vdW-DF-cx predicts that Li8PbO6 (R-3) (at 2.5 GPa) has a reciprocal of the direction-averaged inverse hole effective mass of 1.596 mₑ.